First-principles data

- MgHfN2 [I41/amd]: derived from AMSET without the carriers' screening of phonons (r2SCAN's bands fitted to HSE06's, with spin-orbit coupling), and from the phonons' Boltzmann equation (r2SCAN) maximum p-type thermoelectric figure of merit at 600 K (κL scaled from 300 K) 0.057
- LiHf3Si3 [C2/m]: Meep, on r2SCAN polarization extinction ratio (PER) of the wire grid at 365 nm 32.8 dB, wire grid polarizer transmission (365 nm) 64 %
- ScNbN2 [P63/mmc]: r²SCAN (remark: without scattering by electrons) lattice thermal conductivity along the a axis at 300 K from the Boltzmann transport equation with r2SCAN 83.55 W/(m·K), BTE-calculated b-direction phonon thermal conductivity κph at 300 K in r2SCAN 83.55 W/(m·K), lattice thermal conductivity along the c axis at 300 K (BTE, r2SCAN) 50.83 W/(m·K), isotropic average of the lattice thermal conductivity tensor at 300 K without isotopic disorder (phonon Boltzmann equation, r2SCAN meta-GGA) 72.68 W/(m·K), maximum directional lattice thermal conductivity at 300 K from the Boltzmann transport equation with r2SCAN 83.55 W/(m·K)
- CaPb2RuO6 [P21/c]: r²SCAN E_form -1.60 eV atom⁻¹
- D019 Fe3Ga [P63/mmc], (0001) surface: r²SCAN surface energy per unit area 1.87 J/m^2
- tetragonal Ag2BeSnS4 [I-4, No. 82], wavelength: 1550: at 1550 nm, r2SCAN carried to HSE06's gap by Miller's rule largest effective nonlinear optical coefficient d_eff under phase matching at 1550 nm 0.00 pm/V, phase-matched second-harmonic figure of merit d_eff²/n³ at a fundamental wavelength of 1550 nm 0.00 pm²/V², powder SHG coefficient at 1550 nm 28.53 pm/V, maximum SHG coefficient d for all-parallel polarizations at 1550 nm 38.97 pm/V
- Tl2Pd3Se4 [Fmmm]: r²SCAN net spin moment 0.00 Bohr magnetons per atom
- cubic CuAl5Se8 [F-43m, No. 216]: r²SCAN r2SCAN-calculated ε_inf 7.39
- monoclinic Mg4VO5 [C2/m, No. 12]: r2SCAN+U bulk elastic modulus 170 GPa
- (001) tetragonal ordered Mg0.5Cd0.5Te surface [P-4m2, No. 115]: r²SCAN surface energy per unit area 0.37 J/m^2
- Pd6Ag3Ge [P21/m]: r²SCAN bulk elastic modulus 141 GPa
- hexagonal Hf5Sn3O [P63/mcm, No. 193]: r2SCAN, for the best-conducting or the mean polarisation (remark: above a zero of ε1 at 1.25 eV that is too damped to count) energy of the lowest-lying plasmon mode for the most conducting or the mean polarization 16.16 eV
- (111) cubic Mg5Pd10Si16 surface [F-43m, No. 216]: r²SCAN surface energy per unit area 1.10 J/m^2
- (10-14) rhombohedral ZrTaC2 surface [R-3m, No. 166]: r²SCAN surface energy per unit area 1.67 J/m^2
- orthorhombic ordered Mg0.5Zn0.5S [Pna21, No. 33]: Slack's formula on r2SCAN's elastic constants κ_lat at 300 K from Slack's equation 1.94 W/(m·K)
- cubic lanthanum stannate (La2Sn2O7) [Fd-3m, No. 227], temperature: 300, grain: 20, mass of: La, mass: 175.0: Boltzmann equation in PET-MAD, on a structure that the potential relaxed and DFT didn't, with La's mass set to 175 average κL at 300 K (MLIP, BTE, one element's mass modified) 5.56 W/(m·K), phonon thermal conductivity κph in the best heat-conducting direction at 300 K with the mass of one atomic species altered (Boltzmann transport, machine learning interatomic potential) 5.56 W/(m·K), phonon thermal conductivity κph in the lowest-κ direction at 300 K, from the Boltzmann equation with an ML potential and a modified mass for one element 5.56 W/(m·K), κ_lat anisotropy (max/min) at 300 K from the phonon BTE using an ML potential, with mass substitution on one element 1.00, average isotopically pure lattice thermal conductivity at 300 K (BTE, machine-learning potential, atomic mass of one element changed) 5.58 W/(m·K), mean relative phonon linewidth at 300 K (BTE, machine-learning potential, one element's mass changed) 2.01 %
- (111) triclinic Li4BiFeTe2O12 surface [P1, No. 1]: r²SCAN (remark: may be polar) surface energy per unit area 1.02 J/m^2
- (11-21) trigonal HfTaFe4 surface [P-3m1, No. 164]: r2SCAN+rVV10 surface energy per unit area 3.16 J/m^2
- monoclinic calcium monoaluminate (CaAl2O4) [P21, No. 4]: HSE calculated smallest valence-to-conduction band separation at the same k-point 6.18 eV
- (20-21) hexagonal Lu3Al surface [P63/mmc, No. 194]: r²SCAN workfunction 3.48 eV
- trigonal Fe2Sc4O9 [P-3c1, No. 165]: r2SCAN+U G-modulus 86.5 GPa, Young's modulus 226 GPa
- LaNi3Rh2 [Cmmm]: r²SCAN (remark: the magnetic order is undecided) net spin moment 0.00 Bohr magnetons per atom
- RbPbAsO4 [P21/m]: r2SCAN+rVV10 G-modulus 10 GPa, Young's modulus 25 GPa
- kesterite copper zinc tin selenide: HSE06 with spin-orbit coupling where it matters, at 300 K electron density-of-states effective mass (HSE06) 0.10 m₀